Computed values

According to MACE-MPA-0+D3(BJ) (machine-learned potential), LuBiAl2O6 [P4/mmm] (at 2.5 GPa) has a minimum optical phonon frequency ω_min at the Γ point (imaginary modes negative) of -257.8 cm^-1. At the DFT-r2SCAN level, Hg2O [Pn-3m] (on the lattice of Ag2O) shows a minimum optical phonon frequency ω_min at the Γ point (imaginary modes negative) of -104.8 cm^-1.